Relaxed structures from a DFT study of La on Zn's site in MgZnO2 (Pmc21)

They can include metastable forms and reference structures, such as a clean host or a free molecule. Learned potentials proposed many of the starting structures, and made any amorphous part.

A periodic cell (LaMg16O32Zn15, charge +1), relaxed in r2SCAN with forces of up to 0.25 eV/Å left:
64
Lattice="-6.5291 5.614 5.1527 -6.5291 5.614 -5.1527 -6.5291 -5.614 5.1527" pbc="T T T"
Mg -6.613 4.577 -2.575
O -8.23 3.719 -1.957
O -4.899 3.824 -2.006
O -9.841 6.525 -1.959
Mg -9.765 0.916 -0.154
Zn -11.429 3.783 -0.103
Mg -6.542 0.989 0.025
Mg -3.256 0.99 0.025
Zn -8.205 3.722 0.021
Zn -4.899 3.747 -0.019
Mg -13.032 6.581 0.001
Mg -9.82 6.581 0.001
Zn -11.428 9.366 0.042
O -11.428 1.842 0.33
O -8.217 1.839 0.606
O -4.899 1.873 0.593
O -6.55 4.614 0.626
O -13.03 4.702 0.617
O -9.827 4.701 0.616
O -11.427 7.49 0.625
O -13.067 10.333 0.603
Mg -9.713 -1.038 2.578
Mg -6.529 -0.941 2.574
Mg -3.268 -0.94 2.573
Zn -14.778 1.854 2.585
La -11.426 1.876 2.644
Zn -8.077 1.852 2.585
Zn -4.898 1.875 2.571
Mg -6.53 4.581 2.575
Mg -13.099 4.806 2.585
Mg -9.757 4.807 2.584
Zn -14.703 7.502 2.562
Zn -11.428 7.528 2.605
O -16.33 6.487 3.037
O -4.898 -1.882 3.076
O -8.096 -1.896 3.195
O -6.484 0.91 3.194
O -14.647 3.742 3.156
O -8.21 3.741 3.155
O -4.899 3.733 3.208
O -13.079 6.633 3.216
O -9.777 6.633 3.217
O -13.286 0.779 3.306
O -9.568 0.777 3.308
O -11.428 4.055 3.251
Mg -6.561 -4.697 4.998
Zn -14.686 3.748 5.148
Zn -8.168 3.748 5.146
Zn -8.123 -1.892 5.173
Zn -11.427 3.841 5.242
Mg -13.14 0.879 5.278
Mg -9.713 0.879 5.28
O -11.426 1.854 5.565
O -14.732 1.88 5.746
O -8.121 1.881 5.746
O -8.109 -3.775 5.758
O -9.777 -1 5.779
O -16.317 4.718 5.757
O -13.089 4.727 5.769
O -9.764 4.728 5.768
Zn -11.427 1.859 7.649
Mg -9.797 -1.033 7.728
Zn -14.682 1.886 7.715
O -13.053 0.873 8.19

A periodic cell (LaMg40O80Zn39, charge +1), relaxed in r2SCAN with forces of up to 0.15 eV/Å left:
160
Lattice="13.0582 0 0 6.5291 5.614 -10.3053 6.5291 11.228 5.1527" pbc="T T T"
Mg 6.459 4.552 -7.734
Mg 9.859 4.554 -7.734
Mg 13.069 4.64 -7.737
Mg 16.309 4.641 -7.736
Zn 11.519 7.469 -7.738
Zn 14.692 7.492 -7.739
Zn 17.862 7.47 -7.732
Mg 13.054 10.27 -7.737
Mg 16.328 10.273 -7.735
Mg 9.841 10.416 -7.714
Mg 19.541 10.418 -7.713
La 8.16 7.492 -7.649
O 11.395 9.355 -7.157
O 14.691 9.371 -7.152
O 17.985 9.357 -7.155
O 13.1 6.512 -7.126
O 16.282 6.512 -7.123
O 21.22 9.66 -7.051
O 13.059 12.14 -7.139
O 16.322 12.143 -7.139
O 19.558 12.249 -7.109
O 22.882 12.247 -7.109
O 6.314 6.385 -7.015
O 10.009 6.387 -7.016
Zn 4.881 3.712 -5.164
Zn 11.44 3.711 -5.166
Zn 14.692 3.745 -5.168
Mg 13.075 6.564 -5.159
Mg 16.305 6.565 -5.156
Zn 14.688 9.358 -5.154
Mg 13.064 12.191 -5.165
Mg 16.314 12.193 -5.164
Zn 14.684 14.981 -5.173
Zn 17.946 14.981 -5.168
Zn 21.214 14.985 -5.153
Zn 24.48 14.98 -5.168
Zn 8.159 3.718 -5.143
Zn 11.434 9.357 -5.149
Zn 17.943 9.359 -5.147
Mg 19.576 12.22 -5.138
Mg 22.861 12.218 -5.138
Mg 6.441 6.491 -5.04
Mg 9.881 6.49 -5.04
Zn 8.16 9.45 -5.049
O 8.161 7.455 -4.742
O 13.052 4.693 -4.569
O 16.329 4.695 -4.568
O 14.689 7.48 -4.561
O 13.061 10.317 -4.566
O 16.316 10.319 -4.564
O 11.445 13.106 -4.569
O 14.689 13.107 -4.571
O 17.934 13.107 -4.569
O 21.22 13.102 -4.561
O 19.574 15.932 -4.556
O 22.857 15.933 -4.555
O 6.52 4.626 -4.509
O 9.802 4.625 -4.51
O 11.464 7.485 -4.542
O 17.917 7.488 -4.542
O 9.825 10.335 -4.536
O 19.555 10.336 -4.537
O 13.063 15.948 -4.545
O 16.308 15.948 -4.545
Zn 8.159 7.455 -2.653
Zn 4.913 1.864 -2.615
Zn 8.164 1.853 -2.58
Zn 11.413 1.864 -2.617
Zn 14.691 1.865 -2.617
Mg 13.053 4.653 -2.608
Mg 16.329 4.656 -2.606
Zn 11.458 7.483 -2.556
Zn 14.686 7.48 -2.577
Zn 17.924 7.484 -2.556
Mg 9.81 10.259 -2.565
Mg 13.069 10.268 -2.592
Mg 16.311 10.267 -2.59
Mg 19.571 10.261 -2.566
Zn 11.414 13.047 -2.583
Zn 17.965 13.049 -2.583
Zn 14.691 13.097 -2.582
Zn 21.223 13.087 -2.569
Mg 6.524 4.608 -2.547
Mg 9.801 4.608 -2.548
O 8.161 9.325 -2.066
O 4.875 3.733 -1.979
O 8.163 3.73 -1.971
O 11.449 3.732 -1.977
O 14.691 3.755 -2.046
O 6.533 6.515 -2.037
O 9.789 6.515 -2.038
O 13.068 6.509 -1.965
O 16.311 6.512 -1.967
O 11.443 9.361 -1.996
O 14.69 9.357 -1.989
O 17.938 9.362 -1.994
O 9.785 12.12 -1.978
O 13.069 12.137 -1.986
O 16.312 12.136 -1.985
O 19.597 12.123 -1.98
O 11.374 14.915 -1.99
O 18.003 14.916 -1.991
O 14.689 15.005 -1.992
O 21.219 14.966 -1.998
Mg 3.301 0.921 -0.137
Mg 13.021 0.921 -0.136
Zn 14.694 3.798 -0.092
Zn 8.162 9.323 -0.061
Mg 6.53 0.96 -0.006
Mg 9.794 0.96 -0.005
Zn 4.883 3.741 0.003
Zn 8.167 3.746 0.01
Zn 11.444 3.74 0.007
Mg 6.532 6.559 -0.043
Mg 9.794 6.56 -0.044
Mg 13.065 6.572 0
Mg 16.318 6.573 -0.001
Zn 11.441 9.355 -0.01
Zn 14.694 9.354 0.004
Zn 17.943 9.353 -0.006
Mg 9.79 12.168 -0.01
Mg 13.064 12.166 -0.015
Mg 16.319 12.166 -0.015
Mg 19.593 12.17 -0.012
O 1.632 1.848 0.369
O 9.781 10.28 0.544
O 19.602 10.281 0.544
O 4.869 1.849 0.587
O 11.455 1.848 0.591
O 8.162 1.863 0.584
O 3.249 4.692 0.625
O 6.519 4.693 0.591
O 9.81 4.695 0.592
O 13.079 4.692 0.626
O 8.163 7.453 0.554
O 11.418 7.463 0.562
O 14.692 7.472 0.599
O 17.965 7.462 0.563
O 13.06 10.301 0.603
O 16.325 10.302 0.604
O 11.43 13.062 0.563
O 14.692 13.065 0.583
O 17.954 13.062 0.561
O 21.221 13.088 0.552
Zn 8.161 7.467 2.549
Mg 6.543 10.25 2.509
Mg 9.778 10.249 2.509
Zn 4.933 7.521 2.555
Zn 11.391 7.524 2.554
Zn 14.692 7.527 2.591
Mg 13.052 10.283 2.575
Mg 16.328 10.283 2.575
O 8.16 9.353 3.142
O 9.801 12.122 3.077
O 19.58 12.122 3.077
O 11.406 9.395 3.151
O 14.69 9.403 3.168
O 17.973 9.393 3.151
O 13.054 12.152 3.18
O 16.33 12.151 3.182

A periodic cell (LaMg16O32Zn15, charge +1), relaxed in HSE06 with forces of up to 0.18 eV/Å left:
64
Lattice="-6.5291 5.614 5.1527 -6.5291 5.614 -5.1527 -6.5291 -5.614 5.1527" pbc="T T T"
Mg -6.61 4.573 -2.576
O -8.227 3.722 -1.956
O -4.899 3.816 -2.005
O -9.839 6.528 -1.961
Mg -9.767 0.919 -0.149
Zn -11.427 3.784 -0.104
Mg -6.543 0.989 0.024
Mg -3.253 0.989 0.024
Zn -8.201 3.725 0.021
Zn -4.899 3.738 -0.018
Mg -13.034 6.581 0.001
Mg -9.821 6.582 0.001
Zn -11.428 9.361 0.034
O -11.427 1.844 0.36
O -8.217 1.842 0.608
O -4.898 1.866 0.593
O -6.546 4.62 0.623
O -13.03 4.7 0.615
O -9.825 4.7 0.616
O -11.428 7.488 0.625
O -13.065 10.331 0.602
Mg -9.716 -1.042 2.578
Mg -6.53 -0.939 2.575
Mg -3.267 -0.939 2.575
Zn -14.772 1.851 2.587
La -11.427 1.873 2.649
Zn -8.082 1.851 2.587
Zn -4.898 1.88 2.57
Mg -6.531 4.587 2.574
Mg -13.1 4.801 2.584
Mg -9.756 4.801 2.585
Zn -14.699 7.505 2.562
Zn -11.427 7.522 2.603
O -16.329 6.492 3.042
O -4.899 -1.881 3.076
O -8.098 -1.892 3.196
O -6.487 0.914 3.192
O -14.649 3.74 3.157
O -8.207 3.74 3.157
O -4.899 3.739 3.202
O -11.428 4.04 3.248
O -13.078 6.626 3.214
O -9.776 6.626 3.213
O -13.267 0.781 3.297
O -9.587 0.781 3.297
Mg -6.559 -4.695 5.005
Zn -14.687 3.747 5.147
Zn -8.169 3.747 5.147
Zn -8.126 -1.889 5.174
Zn -11.428 3.843 5.244
Mg -13.141 0.883 5.274
Mg -9.714 0.883 5.274
O -11.428 1.856 5.564
O -14.733 1.879 5.748
O -8.123 1.879 5.748
O -8.109 -3.772 5.76
O -9.781 -0.994 5.776
O -16.32 4.718 5.755
O -13.091 4.727 5.768
O -9.766 4.727 5.769
Mg -9.795 -1.028 7.727
Zn -14.685 1.89 7.714
Zn -11.428 1.858 7.651
O -13.055 0.878 8.196

A periodic cell (LaMg16O32Zn15, net moment 1 μB), relaxed in HSE06:
64
Lattice="-6.5291 5.614 5.1527 -6.5291 5.614 -5.1527 -6.5291 -5.614 5.1527" pbc="T T T"
Mg -6.608 4.574 -2.576
O -8.225 3.722 -1.958
O -4.899 3.815 -2.008
O -9.839 6.524 -1.962
Mg -9.77 0.92 -0.146
Zn -11.427 3.787 -0.099
Mg -6.543 0.989 0.023
Mg -3.254 0.989 0.023
Zn -8.202 3.725 0.022
Zn -4.898 3.741 -0.02
Mg -13.034 6.583 -0.001
Mg -9.822 6.583 -0.002
Zn -11.427 9.365 0.035
O -11.428 1.846 0.371
O -8.217 1.841 0.604
O -4.899 1.867 0.591
O -6.547 4.621 0.624
O -13.033 4.707 0.616
O -9.822 4.707 0.616
O -11.428 7.489 0.622
O -13.064 10.334 0.605
Mg -9.717 -1.04 2.577
Mg -6.53 -0.942 2.577
Mg -3.267 -0.942 2.577
Zn -14.771 1.849 2.584
Zn -8.084 1.849 2.584
Zn -4.899 1.877 2.568
Mg -6.53 4.585 2.574
Mg -13.099 4.797 2.584
Mg -9.757 4.797 2.584
Zn -14.699 7.502 2.563
Zn -11.428 7.519 2.601
La -11.425 1.883 2.657
O -16.331 6.489 3.043
O -4.899 -1.882 3.079
O -8.101 -1.893 3.194
O -6.487 0.91 3.191
O -14.649 3.738 3.156
O -8.207 3.738 3.156
O -4.899 3.735 3.201
O -11.428 4.032 3.245
O -13.078 6.622 3.214
O -9.777 6.622 3.214
O -13.263 0.781 3.298
O -9.591 0.781 3.298
Mg -6.556 -4.694 5.007
Zn -14.686 3.751 5.147
Zn -8.169 3.751 5.147
Zn -8.124 -1.888 5.174
Zn -11.427 3.847 5.245
Mg -13.142 0.881 5.275
Mg -9.713 0.881 5.275
O -11.428 1.856 5.552
O -14.733 1.881 5.746
O -8.122 1.881 5.747
O -8.109 -3.773 5.756
O -9.779 -0.993 5.778
O -16.32 4.721 5.758
O -13.09 4.732 5.773
O -9.765 4.732 5.773
Zn -11.428 1.858 7.643
Mg -9.796 -1.029 7.727
Zn -14.685 1.887 7.715
O -13.054 0.875 8.196

A periodic cell (LaMg16O32Zn15, charge +1), relaxed in DD-RSH-CAM with forces of up to 0.16 eV/Å left:
64
Lattice="-6.5291 5.614 5.1527 -6.5291 5.614 -5.1527 -6.5291 -5.614 5.1527" pbc="T T T"
Mg -6.608 4.58 -2.574
O -8.222 3.727 -1.964
O -4.899 3.812 -2.007
O -9.841 6.526 -1.956
Mg -9.765 0.915 -0.136
Zn -11.427 3.791 -0.11
Mg -6.541 0.979 0.018
Mg -3.256 0.978 0.018
Zn -8.196 3.728 0.019
Zn -4.899 3.739 -0.014
Mg -13.035 6.575 0.003
Mg -9.821 6.575 0.002
Zn -11.428 9.36 0.027
O -11.427 1.847 0.358
O -8.209 1.841 0.601
O -4.898 1.86 0.588
O -6.545 4.63 0.627
O -13.033 4.699 0.617
O -9.822 4.699 0.618
O -11.428 7.484 0.618
O -13.064 10.328 0.607
Mg -9.718 -1.034 2.579
Mg -6.532 -0.934 2.575
Mg -3.265 -0.935 2.576
Zn -14.779 1.85 2.586
La -11.427 1.87 2.644
Zn -8.075 1.85 2.586
Zn -4.898 1.877 2.571
Mg -6.529 4.606 2.573
Mg -13.098 4.794 2.584
Mg -9.758 4.794 2.584
Zn -14.696 7.503 2.563
Zn -11.427 7.514 2.599
O -4.899 -1.872 3.07
O -16.325 6.499 3.061
O -8.104 -1.887 3.188
O -6.485 0.912 3.197
O -14.657 3.744 3.154
O -8.198 3.744 3.154
O -4.899 3.745 3.189
O -11.428 4.03 3.247
O -13.078 6.614 3.212
O -9.777 6.614 3.212
O -13.268 0.784 3.294
O -9.587 0.784 3.294
Mg -6.56 -4.699 5.018
Zn -14.687 3.746 5.148
Zn -8.169 3.746 5.148
Zn -8.131 -1.886 5.171
Zn -11.428 3.846 5.247
Mg -13.142 0.883 5.265
Mg -9.713 0.883 5.265
O -11.428 1.854 5.569
O -14.732 1.873 5.746
O -8.124 1.873 5.746
O -8.117 -3.773 5.754
O -9.782 -0.984 5.78
O -16.321 4.715 5.76
O -13.09 4.726 5.775
O -9.766 4.726 5.775
Mg -9.797 -1.008 7.725
Zn -14.688 1.889 7.716
Zn -11.428 1.857 7.662
O -13.059 0.886 8.215

A periodic cell (LaMg16O32Zn15, net moment 1 μB), relaxed in DD-RSH-CAM with forces of up to 0.16 eV/Å left:
64
Lattice="-6.5291 5.614 5.1527 -6.5291 5.614 -5.1527 -6.5291 -5.614 5.1527" pbc="T T T"
Mg -6.607 4.578 -2.573
O -8.221 3.725 -1.966
O -4.898 3.811 -2.006
O -9.842 6.521 -1.953
Mg -9.764 0.914 -0.132
Zn -11.427 3.794 -0.108
Mg -6.54 0.977 0.015
Mg -3.257 0.977 0.015
Zn -8.196 3.728 0.019
Zn -4.898 3.743 -0.011
Mg -13.034 6.575 0.004
Mg -9.821 6.575 0.004
Zn -11.427 9.365 0.026
O -11.428 1.846 0.358
O -8.205 1.841 0.597
O -4.899 1.862 0.585
O -6.546 4.635 0.629
O -13.035 4.703 0.616
O -9.82 4.703 0.616
O -11.427 7.487 0.614
O -13.063 10.331 0.612
Mg -9.719 -1.036 2.58
Mg -6.532 -0.937 2.576
Mg -3.265 -0.937 2.576
Zn -14.786 1.85 2.582
Zn -8.069 1.85 2.582
Zn -4.899 1.873 2.569
Mg -6.528 4.609 2.574
Mg -13.1 4.791 2.581
Mg -9.756 4.791 2.581
Zn -14.696 7.498 2.565
Zn -11.428 7.513 2.597
La -11.428 1.88 2.65
O -4.899 -1.873 3.071
O -16.327 6.5 3.067
O -8.105 -1.889 3.186
O -6.484 0.907 3.2
O -14.659 3.743 3.154
O -8.196 3.743 3.154
O -4.899 3.742 3.187
O -11.428 4.029 3.246
O -13.076 6.61 3.21
O -9.78 6.61 3.21
O -13.272 0.782 3.293
O -9.582 0.781 3.294
Mg -6.562 -4.7 5.021
Zn -14.687 3.75 5.149
Zn -8.168 3.75 5.148
Zn -8.13 -1.886 5.172
Zn -11.428 3.849 5.249
Mg -13.144 0.884 5.263
Mg -9.711 0.884 5.264
O -11.427 1.852 5.562
O -8.121 -3.773 5.75
O -14.732 1.874 5.746
O -8.123 1.874 5.746
O -9.78 -0.98 5.781
O -16.321 4.717 5.765
O -13.089 4.729 5.778
O -9.766 4.729 5.777
Mg -9.798 -1.005 7.726
Zn -14.688 1.884 7.717
Zn -11.428 1.855 7.658
O -13.058 0.886 8.22
